Calculated properties

With r2SCAN meta-GGA, we obtain for Ca/Zr co-substituted wurtzite GaN with cation-site fractions of 8.33% Ca and 8.33% Zr (biaxially strained (0%) (0001) film, single Ga40Ca4Zr4N48 SQS, coherent polarization reversal through the layered hexagonal phase) (remark: not checked against measurements) a polarization switching barrier of 431.5 meV per formula unit, an energy of the polarization-reversed state with respect to the starting state, for a fixed dopant arrangement of 13.1 meV per formula unit and a spontaneous polarisation along c, taken as half the switched charge of 122.7 μC/cm2.
Calculations on hydrogen interstitial (H_i) in a-In-Ga-Zn-O with In:Ga:Zn = 2:1:3 (EF at CBM, ½H2 as reference state, 162-atom structure no. 3) with HISS (remark: a learned potential made the glass; not checked against measurements) yield a formation energy at the most stable site in charge state +1 of -0.88 eV.